DFT results

GaS, 2D sheet / GGA-PBE / calculated band-gap energy: 2.57 eV
GeSi₂O₆ [C2] / mBJ / calculated band-gap energy: 7.23 eV
VTi₄CN₄ [R3m], +1.5% biaxial strain in the (0001) plane, other dimensions held / GGA-PBE / calculated band-gap energy: 0.00 eV
HfZrO4 [Pc] / GW (G₀W₀@PBE) / calculated band-gap energy: 5.34 eV